AsCd2ISb2 (C2/c), (22-1) surface by r²SCAN+rVV10 => surface formation energy 0.52 J/m2